{"compound": "BaPdSi2Ge", "space_group": "Fmm2", "method": "vdW-DF2", "D(E) averaged from about 0.4 eV below to about 0.4 eV above E_F [states/eV per atom]": 0.391, "ΔE_mix vs. I4mm BaPdSi3 and I4mm BaPdGe3 [meV per atom]": 11.14}
{"compound": "InNaS2", "space_group": "No. 122", "method": "HSEsol+SOC", "m_e* [m_0]": 0.28}